Computed values

Calculations on a Si dangling bond (backed by three Si) (charge -1; 0.4 Å into the Si from the Si/SiO2 interface at the channel's upper face; nearest its centre are Si at 0.0 Å, Si at 2.3 Å and Si at 2.4 Å) in a stack of HfO2/SiO2 on Si(001) (model 2) with PBEsol on HSE06 geometries (remark: atoms' shifts narrowly missed their lab check; one small model of the interface) yield a change in Si 2p binding energy on introducing the defect (initial-state model, 2-atom average at 3.8 Å from the defect centre) of -0.34 eV, an initial-state shift in the 1s binding energy of one oxygen atom caused by the defect centered 3.9 Å away of -0.23 eV, a change in Si 2p binding energy on introducing the defect (initial-state model, 3-atom average at 4.0 Å from the defect centre) of -0.29 eV, a change in Si 2p binding energy on introducing the defect (initial-state model, 2-atom average at 4.1 Å from the defect centre) of -0.29 eV, an initial-state shift in the 2p binding energy of one silicon atom caused by the defect centered 4.2 Å away of -0.32 eV and an initial-state shift in the 1s binding energy of one oxygen atom caused by the defect centered 4.2 Å away of -0.09 eV.

With r2SCAN+rVV10, we obtain for bismuth ad-atom on a single freestanding sheet of 2H-phase MoS2 a stable charge state at midgap Fermi level of 0.00 e.

With DFT-LDA, we obtain for rutile TiO2 with 6 Sn for Ti in 8 formula units (one quasi-random cell, stress-free, space group Imm2, the ideal rutile cell's axes a ≤ b, single domain at 0 K and fixed strain) (remark: the same calculation in r2SCAN+rVV10 missed its lab check; a very soft mode makes the permittivity uncertain along one axis; functionals disagree over twofold along one direction; functionals disagree on whether it's polar; undoped rutile TiO2 comes out much too soft) a minimum eigenvalue of the total (electronic + ionic) dielectric tensor of 17.1, a middle principal value of the diagonalised static permittivity tensor of 21.1 and a largest principal static dielectric constant of 314.

Calculations on an O atom (bonded to 3 In; 2.74 Å from the defect) at an O vacancy holding one H (charge +1; as H on metal; the missing O was bonded to 3 In; nearest metals In at 2.0 Å, In at 2.3 Å, In at 2.4 Å, In at 3.1 Å and In at 3.6 Å) in amorphous In-Ga-Zn oxide (In:Ga:Zn = 10:1:1) with HSE06 on r2SCAN geometries (remark: such values missed their lab check; a learned potential made the glass) yield a NQCC C_Q for ¹⁷O of 5.95 MHz.

Calculations on CsCl-type RhAl(110) under a thin melt-quenched Ta layer (layer of 26 atoms per nm², mean of 2 samples, 100 Å² surface cell) with PBEsol + Boltzmann transport (remark: the same calculation in r2SCAN missed its lab check on pure metals; a learned potential made the layer; so thin a layer can crystallize, which makes the result depend on the cell; the samples are probably one ordered structure; a wider cell would probably scatter more) yield a 1 - p (0 for a specular surface) of 0.482, a ⟨Δρ·d⟩ per surface, average over current directions, thick film of 13.35 μΩ cm nm, a surface-scattering contribution to the resistivity–thickness product per surface, thick-film limit, current along [001] of 15.69 μΩ cm nm and a surface-scattering contribution to the resistivity–thickness product per surface, thick-film limit, current along [1-10] of 10.96 μΩ cm nm.

With r2SCAN ΔSCF, we obtain for the O atom (of those within 4 Å) whose 1s level changes most at an O vacancy holding one H (charge +1) in non-crystalline In-Zn oxide of metal composition In:Zn = 5:1 (remark: not checked against measurements; a learned potential made the glass) a dispersion (1 s.d.) of oxygen 1s core-level shifts among 6 sites of 0.33 eV.

With r2SCAN+rVV10, we obtain for wurtzite-type AlN with scandium substituted on 8.33% of the cation sites ((0001) film at +2% biaxial strain, one quasi-random Al44Sc4N48 cell) an effective coordination of Al atoms of 4.0, an average bond distance of Al to its bonded neighbors of 1.912 angstrom, an effective coordination of Sc atoms of 4.0, an average bond distance of Sc to its bonded neighbors of 2.079 angstrom, an effective coordination of N atoms of 3.9 and an average bond distance of N to its bonded neighbors of 1.920 angstrom.

With harmonic transition-state theory on RPBE//rev-vdW-DF2, we obtain for the elementary step CH4* → CH3* + H* on Si-terminated MoSi2(10-11) (hexagonal phase) a log₁₀ of the forward rate constant kf (s⁻¹) at 200 °C of -7.6, a log₁₀ of the forward rate constant kf (s⁻¹) at 300 °C of -4.6, a log₁₀ of the forward rate constant kf (s⁻¹) at 400 °C of -2.4, a log10 of the reverse rate constant in s⁻¹ at 300 °C, per site at unit coverages of -3.0 and a log10 of the reactive sticking probability at 300 °C of -17.8.